| formula | space group | case | experiment | theory | remark | result |
|---|---|---|---|---|---|---|
| cubic GaCu₂Ti | No. 225 | substitutional platinum on the copper site, 1 out of 16 | - | HSE06 | doubtful: it includes the strain energy of another functional's geometry | substitutional energy -1.77 eV |
| wakefieldite (yttrium orthovanadate) | - | - | refractive index = 2.1 (tetragonal, single crystal, average index) | HSE06+BSE | - | E_b^exc of the direct-exciton ground state 1.322 eV; energy of the lowest optically active exciton 3.764 eV; refractive index at 589 nm including excitonic effects 2.062 |
| tetragonal magnesium indium selenide | No. 111 | substitutional arsenic on the selenium site, 1 out of 16 | - | r2SCAN | - | total magnetic moment per cell 1 μ_B; maximum site-projected spin moment 0.493 μ_B |
| cubic zirconium dodecaboride | No. 225 | (001) facet, film thickness 3.7 Å | - | LDA | - | electron work function 6.10 eV |
| monoclinic HgCu₂SiSeTe₃ | No. 8 | (010) facet, film thickness 4.3 Å | - | PET-OMat-S (machine-learned potential) | doubtful: the cells may differ in a second way, such as a distortion that only some of them made, so their differences needn't come from the stated change | surface energy γ 0.28 J m⁻² |
| neodymium monotelluride | - | (001) slab, about 10 Å thick, with lanthanum in place of the outermost neodymium | - | PBEsol | - | electron spin polarization in an energy window around E_F 69.49 %; maximum site-projected spin moment 3.474 μ_B |
| tetragonal Rh₃Ir | No. 139 | substitutional manganese on the rhodium site (site 1 of 2), 1 out of 24 | - | r2SCAN+rVV10 | - | near-Fermi-level density of states (DOS, window half-width ≈ 0.4 eV) 1.117 states/eV per atom; electron spin polarization in an energy window around E_F 0.12 %; maximum site-projected spin moment 3.742 μ_B |
| monoclinic Nb₂Te₃ | No. 12 | (100) facet, film thickness 6.2 Å | - | r2SCAN | - | near-Fermi-level density of states (DOS, window half-width ≈ 0.2 eV) 0.444 states/eV per atom |
| monoclinic Ga₂NAs | No. 6 | neutral gallium monovacancy (site 3 of 6), simulation box of 24 atoms | - | HISS | - | near-Fermi-level density of states (DOS, window half-width ≈ 0.4 eV) 0.136 states/eV per atom |
| tetragonal MnMoNbTa | No. 99 | (110) facet, film thickness 11.0 Å | - | HSE06 | doubtful: the cells may be in different spin or electronic states, so their differences needn't come from the stated change | near-Fermi-level density of states (DOS, window half-width ≈ 0.2 eV) 0.626 states/eV per atom |
| Ca3Pt4Si2 | C2/m | Ga substituting for Si, 1 in 6 | - | MACE-MPA-0 (machine-learned potential) | - | substitutional energy 0.33 eV |
| trigonal ordered InP₀.₅As₀.₃₇₅Sb₀.₁₂₅ | No. 156 | neutral antisite antimony on the phosphorus sublattice (site 3 of 4), 48-atom supercell, referenced to the pure elements | - | r2SCAN+D4 | doubtful: it includes the strain energy of another functional's geometry | defect formation energy 0.31 eV |
| trigonal BaGeOsO₆ | No. 149 | neutral copper interstitial, 27-atom supercell, referenced to the pure elements | - | PBEsol | doubtful | defect formation energy 0.87 eV |
| GaAlNSb | Cc | As substituting for N, 1 in 8 | - | r2SCAN+D4 | - | calculated largest spacing between adjacent energy levels near the Fermi level 0.614 eV; calculated highest occupied to lowest unoccupied eigenvalue gap 0.614 eV |
| Ti2PdAl8 | P4/mmm | - | - | r2SCAN | - | lattice parameter along the a axis 4.068 Å; unit-cell edge length c 10.63 Å |
| In₅Ag | - | (110) slab, about 9 Å thick, with gallium in place of the outermost indium | - | PBEsol | - | electron work function 4.32 eV |
| monoclinic Au₃Pd₂Ca₂ | No. 12 | (001) facet, film thickness 19.2 Å | - | r2SCAN+SOC | doubtful: it includes the strain energy of another functional's geometry | surface energy γ 1.17 J m⁻² |
| rhombohedral W₂Ti₂C₃ | No. 160 | neutral carbon monovacancy (next to 6 W), simulation box of 28 atoms | - | HSE06 | doubtful: the average over energy may be far from the value at the Fermi level itself, and can even change the other way | near-Fermi-level density of states (DOS, window half-width ≈ 0.4 eV) 0.290 states/eV per atom |
| Cu₂PdSc₂ | - | (110) slab, thickness: approx. 12 Å, indexing: ordered cell, substitution: Ag for outermost Cu | - | HSE06 | - | calculated band-gap energy 0.00 eV |
| ZrTi2SnSe8 | C2/m | - | - | r2SCAN+D3(BJ) | - | V/N 24.0 Å³ per atom |
| orthorhombic AlMo₅Nb₆ | No. 71 | (001) facet, film thickness 6.8 Å | - | HSE06 | - | electron work function 4.92 eV |
| tetragonal CuAuNi₂ | No. 99 | (110) facet, film thickness 5.7 Å | - | PBEsol | - | surface energy γ 1.89 J m⁻² |
| TaHfSi | - | (001) slab, thickness: approx. 7 Å, indexing: ordered cell, substitution: Zr for outermost Hf | - | HSE06 | - | near-Fermi-level density of states (DOS, window half-width ≈ 0.2 eV) 0.556 states/eV per atom |
| monoclinic SnZrSe₄ | No. 13 | 2D sheet, 1 layer thick | - | vdW-DF2 | - | calculated band-gap energy 0.44 eV |